First-principles data

Q: What does MACE-MPA-0 (machine-learned potential) give for a neutral Al-on-Ga antisite (site 2 of 3) in Cu4Ga3AlO8 in P2/m (32-atom cell, from the pure elements)?
A: The formation enthalpy is -2.89 eV.

Q: What does SG4 give for CuIr$_{4}$RuW$_{2}$ in No. 156?
A: The D(E) averaged from about 0.2 eV below to about 0.2 eV above E$_{F}$ is 0.739 states/eV per atom.

Task: estimate the DFT (PBEsol) result for a (110)-oriented film of Cu$_{3}$RuY$_{4}$ (about 7 Å thick).
Answer: lattice parameter a 4.802 angstrom, lattice parameter b 13.74 angstrom, average nearest-neighbor distance 2.848 angstrom and z$_{max}$ − z$_{min}$ of the atomic positions 4.879 angstrom

Q: What does HSE06 hybrid DFT give for a (010) slab of In$_{2}$N$_{4}$ScY in No. 11 (6.6 Å film)?
A: The EA is 3.38 eV.